With GGA-PBE, we obtain for Co2HfSi2 in I4/mmm, No. 139 (at 16 GPa) a D(E) averaged from about 0.2 eV below to about 0.2 eV above EF of 0.448 states/eV per atom. Calculations on GeSi7 in R3 (+0.8% biaxial strain in the (0001) plane) with optB88-vdW (remark: doubtful) yield a D(E) averaged from about 0.2 eV below to about 0.2 eV above EF of 0.092 states/eV per atom.